Task: estimate the HSE06 ΔSCF on r2SCAN+rVV10 geometries result for a C atom (in a molecule with no bond to the surface; bonded to H, 2 C and Hf; one of 8 alike) of intact adsorbed Hf(MeCp)2Me(OMe) on α-cristobalite SiO2(101) with 4.9 single silanols per nm² (coverage 0.61 per nm²) (remark: its lab check passed, but had no case like this).
Answer: C 1s XPS binding energy referred to the vacuum level of the surface before adsorption and calibrated to a single measured peak 290.06 eV

Task: estimate the PBEsol ΔSCF on r2SCAN+rVV10 geometries result for a C atom (bonded to 3 H and C; one of 3 alike) of intact adsorbed tBuNH2 on Ru(0001) (clean surface) (surface concentration Γ = 0.99 nm⁻²) (remark: its lab check passed, but had no case like this).
Answer: BE(C 1s) relative to the Fermi edge with single-line experimental calibration 284.52 eV

Q: What does r2SCAN ΔSCF on r2SCAN+rVV10 geometries give for a C atom (bonded to H, N and 2 C; one of 2 alike) of intact adsorbed SiH3(NiPr2) on hydroxyl-covered monoclinic HfO2(-111) with OH densities of 2.3 nm⁻² (terminal) and 2.3 nm⁻² (bridging) (surface concentration Γ = 0.76 nm⁻²) (remark: its lab check passed, but had no case like this)?
A: The C 1s XPS binding energy referred to the vacuum level of the surface before adsorption and calibrated to a single measured peak is 290.54 eV.

Q: What does PBEsol ΔSCF on r2SCAN+rVV10 geometries give for a C atom (in C2HF3O2; bonded to 2 O and C, and to Si of the surface) of reacted CF3COOH (inserted into a surface Si-Si bond) on Si(100)-(2×1), with one OH and one H on each dimer, and every OH on the same side of the row (coverage 0.85 per nm²) (remark: other products may be lower)?
A: The C 1s XPS binding energy referred to the vacuum level of the surface before adsorption and calibrated to a single measured peak is 292.25 eV.